Bi$_{2}$InS$_{4}$Cl(010) surface [C2/m, no. 12], 5.8 Å slab / PBEsol / calculated band gap: 1.17 eV